First-principles data

With HSE06-D3(BJ)//r²SCAN+rVV10, we obtain for the reaction Al(CH3CN)* + 3 F* → Al vacancy + AlF3(CH3CN)(g) at a top Al atom (originally bonded to 3 F and 3 O) on fluorine-passivated α-Al$_{2}$O$_{3}$(0001) with 10.2 fluorine atoms per nm² (in a rebuilt form of the surface, 1.37 nm² cell) (remark: not checked against measurements; the surface has many rebuilt forms, and lower ones may exist) a ΔE$_{des}$ of the etch product of 5.21 eV.
With HSE06-D3(BJ)//r²SCAN+rVV10, we obtain for the reaction Hf(OCH3)4* → Hf vacancy + Hf(OCH3)4(g) at a top Hf atom (originally bonded to 6 F) on HfF$_{4}$ (amorphous) (1.39 nm² cell) (remark: not checked against measurements; a state may be metastable; one site of one small amorphous model) a ΔE$_{des}$ of the etch product of 3.64 eV.
With r²SCAN+rVV10, we obtain for the reaction Zr(THF)* + 4 F* → ZrF4(THF)(g) at the added Zr atom (originally bonded to 6 F) on β-ZrF$_{4}$(100) with one added ZrF$_{4}$ unit (1.54 nm² cell) (remark: not checked against measurements) a ΔE$_{des}$ of the etch product of 2.54 eV.
Calculations on the reaction Sc(CF3COO)* + 2 F* → Sc vacancy + ScF2(CF3COO)(g) at a top Sc atom (originally bonded to 5 F) on fivefold-coordinated site on ScF$_{3}$(100) (1.62 nm² cell) with RPBE//r²SCAN+rVV10 (remark: not checked against measurements; includes a rearrangement of the surface; the vacancy's form may be peculiar to r2SCAN+rVV10) yield a ΔE$_{des}$ of the etch product of 4.62 eV.
Calculations on the reaction MgCl2(NMe3)* + 2 H* (on O) → Mg vacancy holding 2 H + MgCl2(NMe3)(g) at a top Mg atom (originally bonded to 5 O) on bare MgO(100) surface (1.41 nm² cell) with ωB97M-V//r²SCAN+rVV10 (remark: not checked against measurements; a state may be metastable) yield a ΔE$_{des}$ of the etch product of 2.78 eV.
With RPBE//r²SCAN+rVV10, we obtain for the reaction Mn(PEt3)2* + 2 Cl* → Mn vacancy + MnCl2(PEt3)2(g) at a top Mn atom (originally bonded to 5 Cl) on (10$\bar{1}$4) MnCl$_{2}$ (1.58 nm² cell) (remark: not checked against measurements; a state may be metastable) a ΔE$_{des}$ of the etch product of -0.57 eV.
Calculations on the reaction YH3* → Y vacancy + YH3(g) at a top Y atom (originally bonded to 3 O and 3 F) on fluorinated (111) surface of cubic bixbyite Y$_{2}$O$_{3}$, 3.1 F atoms/nm² (1.94 nm² cell) with r²SCAN+rVV10 (remark: not checked against measurements) yield a ΔE$_{des}$ of the etch product of 8.77 eV.
Calculations on the reaction Al(HCOO)3* → Al vacancy + Al(HCOO)3(g) at a top Al atom (originally bonded to 6 F) on α-AlF3(01-12) at its sixfold site (1.92 nm² cell) with RPBE//r²SCAN+rVV10 (remark: not checked against measurements; a state may be metastable) yield a ΔE$_{des}$ of the etch product of 2.85 eV.
With RPBE//r²SCAN+rVV10, we obtain for the reaction In(NH2)2* + F* → In vacancy + InF(NH2)2(g) at a top In atom (originally bonded to 3 O and 3 F) on fluorinated (111) surface of cubic bixbyite In$_{2}$O$_{3}$, 3.4 F atoms/nm² (1.78 nm² cell) (remark: not checked against measurements) a ΔE$_{des}$ of the etch product of 3.28 eV.
With HSE06-D3(BJ)//r²SCAN+rVV10, we obtain for the reaction GaI* + 2 F* → GaF2I(g) at the added Ga atom (originally bonded to 6 F) on GaF$_{3}$(01$\bar{1}$2) with one added GaF$_{3}$ unit (2.01 nm² cell) (remark: not checked against measurements) a ΔE$_{des}$ of the etch product of 2.42 eV.
Calculations on the reaction Cu(tfac)* → Cu vacancy + Cu(tfac)(g) (tfac = trifluoroacetylacetonate) at a top Cu atom (originally bonded to 3 Cl) on (110) CuCl (1.60 nm² cell) with ωB97M-V//r²SCAN+rVV10 (remark: not checked against measurements; the whole slab distorted, so it may not be the real surface) yield a ΔE$_{des}$ of the etch product of 2.22 eV.
With ωB97M-V//r²SCAN+rVV10, we obtain for the reaction Hf(OiPr)2* + 2 F* → Hf vacancy + HfF2(OiPr)2(g) at a top Hf atom (originally bonded to 6 F) on (100) HfF$_{4}$ (1.52 nm² cell) (remark: not checked against measurements; a state may be metastable) a ΔE$_{des}$ of the etch product of 4.50 eV.
Calculations on the reaction Sr(C2H5)2* → Sr vacancy + Sr(C2H5)2(g) at a top Sr atom (originally bonded to 7 F) on SrF2(111) (1.29 nm² cell) with RPBE//r²SCAN+rVV10 (remark: not checked against measurements) yield a ΔE$_{des}$ of the etch product of 3.68 eV.
With RPBE//r²SCAN+rVV10, we obtain for the reaction Zr(OCH3)2* + 2 F* → Zr vacancy + ZrF2(OCH3)2(g) at a top Zr atom (originally bonded to 6 F; already out on the surface, 6.4 Å from its lattice site) on m-ZrO$_{2}$($\bar{1}$11) fluorinated to 18.0 F per nm² (in a rebuilt form of the surface, 1.33 nm² cell) (remark: not checked against measurements; includes a rearrangement of the surface; the surface has many rebuilt forms, and lower ones may exist; the surface is metastable, as it has a lower form) a ΔE$_{des}$ of the etch product of -1.25 eV.
Calculations on the reaction Co(hfac)2* → Co(hfac)2(g) at the added Co atom (originally bonded to 4 Cl) on CoCl$_{2}$(10$\bar{1}$4) with one added CoCl$_{2}$ unit (1.49 nm² cell) with HSE06-D3(BJ)//r²SCAN+rVV10 (remark: not checked against measurements; another spin state is close in energy) yield a ΔE$_{des}$ of the etch product of 1.08 eV.
With RPBE//r²SCAN+rVV10, we obtain for the reaction CdCl2* → Cd vacancy + CdCl2(g) at a top Cd atom (originally bonded to 7 F) on CdF2(111) (1.50 nm² cell) (remark: not checked against measurements) a ΔE$_{des}$ of the etch product of 1.89 eV.